Simulation summary

## hexagonal MoW₃Se₈ (space group P6̄m2)
GFN1-xTB (tight binding) results
atomic volume: 19.0 Å³/atom

## orthorhombic Ti₂HfSi₃ (space group Cmmm), at 8 GPa
PBE results
remark: doubtful
N(E) within ~0.2 eV of E_F: 0.474 states/eV per atom

## tetragonal Pb₂Hf₃Ca₃C₂ (space group P4̄m2)
SCAN results
remark: doubtful: it includes the strain energy of another functional's geometry
ΔE_f: -0.35 eV/atom

## YSc2In3N6 (space group Cm)
PBEsol results
unit-cell edge length a: 16.97 Å
lattice parameter b: 3.282 Å
c lattice constant: 5.654 Å
ρ_calc: 6.763 g/cc
mean nearest-neighbour distance: 2.283 Å
β (conventional cell): 108.7 °

## monoclinic CdSn₃S₄ (space group C2/m)
vdW-DF-C09 results
remark: doubtful: the gap is so narrow that the bands may be crossed or inverted
calculated band gap: 0.05 eV

## HfTiO4 (space group Pmmm), +2% biaxial strain in the (001) plane
PBEsol results
E_strained − E_unstrained: 15.46 meV/atom
half-trace of the in-plane stress tensor (compression negative): 10.66 GPa

## monoclinic Ga₄In₂P₅As (space group Cm), uniaxial strain ε = -2.4% along [100]
PBEsol results
atomic volume: 21.9 Å³/atom

## orthorhombic SnGeO₄ (space group Cmmm)
PBEsol results
atomic volume: 10.8 Å³/atom